First-principles data

| Compound | Symmetry | Case | Method | Remark | Result |
|---|---|---|---|---|---|
| alpha-Al2O3 | R-3c | C on Al's site, charge -1, no free-carrier scattering, 1e20 defects/cm³, averaged over directions | r2SCAN + T-matrix and Boltzmann transport | this method missed its lab check on dopants that give free carriers | lattice thermal conductivity at 300 K with defect scattering from the mass difference only 38.6 W m⁻¹ K⁻¹ |
| the aqueous cleavage of the Si-Si bond of SiH2F-SiH3 (a cluster model of silicon) by F⁻ | - | 3 further explicit waters, etchant at 1 mol/L, associative path | ωB97M-V/C-PCM//B3LYP-D4 | this method missed its lab check; the change with temperature is unreliable; rough, as its top isn't a saddle | log10(k_Eyring/s⁻¹) per bond at 80 °C with 1 mol/L etchant 4.0 |
| Si2Cl6* → 2 SiCl3* on mixed Co/Si-terminated CoSi(100) with 3.4 CO/nm² preadsorbed | - | 1.17 nm² cell | r2SCAN+rVV10//rev-vdW-DF2 | the same calculation in rev-vdW-DF2 missed its lab check on clean surfaces' barriers; any barrier to entering the layer is left out; only an estimate, as no saddle converged; the slab's lower magnetic state isn't used | TS energy vs. gas-phase reactant -0.25 eV |
| H-terminated Ge(100)-(2×1), one H per dimer atom, with 3.1 HCl per nm² adsorbed | - | 1.28 nm² cell | r2SCAN+rVV10 | a rebuilt layer, which a real surface needn't reach | mean QTAIM (Bader) atomic charge of added H bonded to 1 Ge -0.30 e; average H-Ge distance for added H with 1 bonded Ge neighbors 1.532 Å |